| Formula | Space group | Case | Theory | Result |
|---|---|---|---|---|
| Hf₃ZrC₄ | Cmmm | - | PBEsol | lattice constant a 6.536 Å; lattice constant b 9.242 Å; lattice constant c 3.269 Å; density 11.35 g/cm³; mean distance to the nearest neighbour 2.305 Å; shortest distance from Hf to its first shell of neighbours 2.299 Å |
| HfZr3Se8 | R-3m | - | r2SCAN | lattice constant a 4.998 Å; lattice constant c 37.27 Å; density 6.697 g/cm³; mean distance to the nearest neighbour 2.675 Å; shortest distance from Hf to its first shell of neighbours 2.643 Å; longest distance from Hf to its first shell of neighbours 2.913 Å |
| GeSiN₂O | Cm | -1% biaxial strain in the (001) plane | PBEsol | lattice constant a 5.580 Å; lattice constant b 9.020 Å; lattice constant c 5.005 Å; density 3.816 g/cm³; mean distance to the nearest neighbour 1.708 Å; shortest distance from N to its first shell of neighbours 1.718 Å |
| LiICl₂ | R3̄m | at 3 GPa | PBE+D3(BJ) | lattice constant a 6.101 Å; lattice constant c 9.568 Å; density 3.307 g/cm³; mean distance to the nearest neighbour 2.327 Å; shortest distance from Li to its first shell of neighbours 2.262 Å; longest distance from Li to its first shell of neighbours 2.262 Å |